GGA-PBEsol predicts that Pd incorporated on the Zn sublattice in ilmenite-type zinc metagermanate (R-3, No. 148) (site fraction 1/8) has a total spin moment m_s of the cell of 2 Bohr magnetons and a largest local magnetic moment (spin contribution) of 1.241 Bohr magnetons.
SG4 predicts that BaInP (Pnma) (remark: doubtful: it includes the strain energy of another functional's geometry) has a formation energy from the elements of -0.75 eV per atom.
GGA-PBEsol gives a (001)-cut slab of Ni2AuCu8 (~11 Å thick, indexed on the ordered crystal's axes, outermost Cu replaced by Pt) a calculated band gap E_g of 0.00 eV.
TM predicts that As substituting for Mg in MgMoN2 (P63/mmc) (1 in 8) has a substitutional energy of 6.13 eV.
PET-OMat-S (machine-learned potential) gives monoclinic Ba3In4Ge2 (C2/m, No. 12) a formation energy from the elements of -0.47 eV per atom.
SOGGA predicts that N incorporated on the Se sublattice in tetragonal Pt2AgSe4 (I41/amd, No. 141) (site fraction 1/16) has a mean density of states in a window of roughly ±0.4 eV centred on E_F of 0.397 states/eV per atom.
r²SCAN gives orthorhombic V3B4 (Immm, No. 71) a calculated band gap E_g of 0.00 eV.
mBEEF predicts that the (110) surface of Zr6C5 (C2/m) (14.2 Å film) has a mean density of states in a window of roughly ±0.2 eV centred on E_F of 0.378 states/eV per atom.
HSE predicts that monoclinic Ta6OsRu (C2/m, No. 12) has an atomic volume of 16.7 Å^3/atom.
r²SCAN gives a neutral Zn antisite on the Mg site (4-fold site) in orthorhombic Mg3ZnSn2O8 (Imm2, No. 44) (vs. pure elements, 28 atoms/cell) a ΔE_f of 2.60 eV.
r²SCAN gives orthorhombic GdPd2Si(100) (Pnma, No. 62) (film thickness 7.3 Å) a surface formation energy of 1.65 J/m².
r²SCAN predicts that a (001) film of TiPd2 (about 9 Å thick) has a mean density of states in a window of roughly ±0.2 eV centred on E_F of 0.918 states/eV per atom.
BEEF-vdW predicts that a neutral B interstitial in HfZr3NbN5 (R3m) (30-atom cell) has a mean density of states in a window of roughly ±0.4 eV centred on E_F of 0.313 states/eV per atom.
HSE gives monoclinic K2CaBr4(100) (C2/m, No. 12) (film thickness 12.2 Å) a calculated lowest direct bandgap of 5.391 eV.
DFT-LDA gives tetragonal Mg2Sc2Zr(101) (I4/mmm, No. 139) (film thickness 9.5 Å) a mean density of states in a window of roughly ±0.2 eV centred on E_F of 1.067 states/eV per atom.
HSE gives Mn substituting for Cr (14-fold site) in Cr (Pm-3n) (1 in 32) a substitutional energy of 1.94 eV.
PET-MAD-S 1.6 (machine-learned potential) gives tetragonal BaPdP(110) (I41md, No. 109) (film thickness 12.4 Å) a surface formation energy of 0.75 J/m².
optB88-vdW predicts that monoclinic Ta4Te5Se (Pm, No. 6) has a calculated band gap E_g of 0.00 eV.
vdW-DF-C09 gives a neutral Ir vacancy defect in rhombohedral ZrTa2Ir2Ga2 (R-3m, No. 166) (periodic cell with 28 atoms) a mean density of states in a window of roughly ±0.4 eV centred on E_F of 0.569 states/eV per atom.
HSE gives a neutral Al vacancy defect in cubic VAl12 (Im-3, No. 204) (periodic cell with 52 atoms) a mean density of states in a window of roughly ±0.4 eV centred on E_F of 0.328 states/eV per atom, a spin polarization near E_F of -22.99 % and a largest local magnetic moment (spin contribution) of 2.112 Bohr magnetons.
r²SCAN gives P incorporated on the Ge sublattice in tetragonal SnGeSi (I-4m2, No. 119) (site fraction 1/10) a unit-cell parameter a of 4.173 Å, a c of 17.61 Å, an average distance from the impurity site to the 4 nearest atoms of 2.509 Å and a volume change per atom of -0.102 %.
v2-sregTM predicts that Hg incorporated on the In sublattice (14-fold site) in rhombohedral Ca4MgIn3 (R-3m, No. 166) (site fraction 1/12) has a mean density of states in a window of roughly ±0.4 eV centred on E_F of 0.507 states/eV per atom.
HSE gives post-perovskite NaZnF3 (Cmcm) a calculated largest gap near E_F of 6.687 eV and a calculated HOMO-LUMO energy gap ΔE_HL of 6.687 eV.
r²SCAN gives Ge incorporated on the In sublattice in antiperovskite Ti3InN (site fraction 1/8) a unit-cell parameter a of 4.169 Å, an average distance from the impurity site to the 12 nearest atoms of 2.821 Å and a volume change per atom of -0.867 %.
GGA-PBEsol gives monoclinic Sr3In4Ge2(110) (C2/m, No. 12) (film thickness 12.9 Å) a surface formation energy of 0.72 J/m².
GGA-PBEsol predicts that a neutral Sn antisite on the Pd site in cubic PdSn2 (Fm-3m, No. 225) (in the tin-rich limit, using a cell of 24 atoms) (remark: doubtful) has a ΔE_f of 0.95 eV.
HSE gives monoclinic Y2InGaAl3N7 (Cm, No. 8) a theoretical density of 4.901 g/cc, a mean nearest-neighbour (NN) spacing of 1.969 Å, a unit-cell parameter a of 14.53 Å, a cell length b of 3.332 Å, a c of 8.098 Å and a β angle of the conventional unit cell of 110.6 °.
HSE gives orthorhombic Hg2Zn3Se5(100) (Imm2, No. 44) (film thickness 8.2 Å) a surface formation energy of 0.25 J/m².
DFT-LDA gives tetragonal PdCu2Al3 (P4/mmm, No. 123) a mean density of states in a window of roughly ±0.4 eV centred on E_F of 0.222 states/eV per atom.
PET-MAD-S 1.6 (machine-learned potential) gives monoclinic PbGe3Si14C2 (Pm, No. 6) a formation energy from the elements of 0.29 eV per atom.
HSE06+D3(BJ) predicts that a two-dimensional structure of tetragonal OsO2Cl2 (I4/mmm, No. 139) (2 ML) (remark: doubtful) has a mean density of states in a window of roughly ±0.2 eV centred on E_F of 0.358 states/eV per atom, a spin polarization near E_F of -31.12 % and a largest local magnetic moment (spin contribution) of 0.470 Bohr magnetons.
SCAN+rVV10 predicts that a neutral Hf vacancy (next to 3 C and 3 N) in Hf2Nb4CN5 (P3m1) (48-atom cell, from the pure elements) (remark: doubtful: it includes the strain energy of another functional's geometry) has a ΔE_f of 4.49 eV.